Br6CaCdSr [P-31c, trigonal] by r2SCAN+rVV10 → mean Bader atomic volume of strontium 19.9 Å³, mean Bader atomic volume of calcium 13.6 Å³, mean Bader atomic volume of cadmium 16.9 Å³, mean Bader atomic volume of bromine 40.2 Å³
AuBi8Pt2 [C2/m, monoclinic] by r2SCAN+rVV10 → mean Bader atomic volume of platinum 22.8 Å³, mean Bader atomic volume of gold 22.6 Å³, mean Bader atomic volume of bismuth 29.5 Å³
Au4BiZn [P4/mmm, tetragonal] by r2SCAN → mean Bader atomic volume of gold 20.0 Å³, mean Bader atomic volume of zinc 11.1 Å³, mean Bader atomic volume of bismuth 23.2 Å³
CuNbPd4 [C2/m, monoclinic] by r2SCAN → mean Bader atomic volume of niobium 12.6 Å³, mean Bader atomic volume of palladium 16.1 Å³, mean Bader atomic volume of copper 11.7 Å³